At the PBEsol ΔSCF on r2SCAN+rVV10 geometries level, a C atom (in C2H5O2; bonded to 3 H and C) of reacted acetic acid (turned into C2H5O2 (with H from the slab, on Si)) on α-cristobalite SiO2(101) with 4.9 Si-H per nm² (coverage 0.61 per nm²) (remark: its lab check passed, but had no case like this; other products may be lower) shows a C 1s binding energy (referenced to the vacuum level of the adsorbate-free surface, calibrated to one measured line) of 290.48 eV.
According to r2SCAN ΔSCF on r2SCAN+rVV10 geometries, a C atom (in C3NiO3; bonded to O and Ni, and to Hf of the surface) of the adsorbed product of the step Ni(CO)4 → Ni(CO)3* + CO on hydroxylated monoclinic HfO₂(-111) surface (2.3 terminal OH/nm², 2.3 bridging OH/nm²) (coverage 0.76 × 10¹⁴ cm⁻²) (remark: its lab check passed, but had no case like this; the product may have lower forms; less sure, as electrons probably drifted into a level that the hole pulls down) has a C 1s binding energy (referenced to the vacuum level of the adsorbate-free surface, calibrated to one measured line) of 292.30 eV.